Computed values

formula; system; functional; remark; result
Cu(100) with 0.5 ML Cl in fourfold hollows, c(2×2); "reaction Ru(tmm)(CO)3 → C7H5O3Ru* + H* (by C-H scission, on the surface's metal atoms; Ru(tmm)(CO)3 = tricarbonyl(trimethylenemethane)ruthenium), 1.01 nm² cell"; RPBE//r2SCAN+rVV10; not checked against measurements; ΔE, separated reactants → adsorbed products 2.77 eV
clean TiN (100) facet; "reaction MoCl5 → MoCl4* + Cl* at a full inhibitor layer of benzenethiol (bound by PhSH → C6H5S* + ½ H2; 2.8 per nm²), 1.78 nm² cell, gas at 10 Pa"; transition-state theory on rev-vdW-DF2//r2SCAN+rVV10; "not checked against measurements; a lower path may exist; from a constrained structure, not a true saddle; the inhibitors move aside, over an unknown barrier; the rate leaves out the wait in a deeper state, so may be far too fast; the top may be a constrained point on the way into the layer; with estimated vibrations"; "k_B T² d ln k/dT for the reaction from the adsorbed state at 400 °C 2.04 eV; lg(k/s⁻¹) for the reaction starting from the adsorbed state, 400 °C -0.7; log10 of the back-reaction rate constant in s⁻¹ at 400 °C -1.0; log10 of the fraction of impinging molecules that react at 400 °C -2.3"
amorphous HfO2 with 6.7×10¹⁴ OH/cm²; "reaction O-H* + HfCl4 → O-HfCl3* + HCl at a full inhibitor layer of imidazole (bound by imidazole + OH* → C3H3N2* + H2O; 3.3 per nm²), 1.19 nm² cell"; optB88-vdW//r2SCAN+rVV10; "not checked against measurements; an unconfirmed saddle; one patch of a glass that a learned potential made"; "ΔE_TS (vs. separated reactants) -0.92 eV; reaction barrier from the adsorbed state 1.29 eV; change in transition-state energy due to the inhibitor (inhibited − uninhibited, most favorable site on each) 0.57 eV"
SiOCH, modeled as methylated amorphous SiO2 with 2.8 Si-CH3 and 1.4 OH per nm²; "dicobalt hexacarbonyl tert-butylacetylene adsorbed on a full inhibitor layer of (dimethylamino)trimethylsilane (bound by SiMe3(NMe2) + H* → SiC3H9* + C2H7N; 0.7 per nm²), 1.45 nm² cell, gas at 10 Pa"; transition-state theory on r2SCAN+rVV10; "not checked against measurements; one patch of a glass that a learned potential made; the slab may have a lower form; with estimated vibrations"; log10(θ) at adsorption-desorption equilibrium for the intact molecule, 250 °C, reactions ignored -8.0
clean (110) surface of tungsten; "trichloro(cyclopentadienyl)hafnium adsorbed on a full inhibitor layer of aniline (bound by aniline → C6H6N* + ½ H2; 2.7 per nm²), 1.48 nm² cell"; r2SCAN+rVV10; not checked against measurements; ΔE_ads for the molecularly adsorbed state (negative = stable) -0.77 eV
clean (0001) surface of ruthenium; "reaction Ru(tmm)(CO)3 → C7H5O3Ru* + H* (by C-H scission; Ru(tmm)(CO)3 = tricarbonyl(trimethylenemethane)ruthenium) at a full inhibitor layer of octylphosphonic acid (bound by OctPO3H2 → PC8H18O3* + ½ H2; 5.7 per nm²), 1.57 nm² cell, gas at 10 Pa"; transition-state theory on optB88-vdW//r2SCAN+rVV10; "not checked against measurements; an inhibitor lifts off the surface, over an unknown barrier; from a constrained structure, not a true saddle; includes a rearrangement of the surface; the final products' energy is unknown; the inhibitors move aside, over an unknown barrier; with estimated vibrations"; "lg(r_net / s⁻¹) per site, competing pathways excluded, T = 150 °C -101.9; lg(r_net / s⁻¹) per site, competing pathways excluded, T = 250 °C -82.7; lg(r_net / s⁻¹) per site, competing pathways excluded, T = 350 °C -69.6"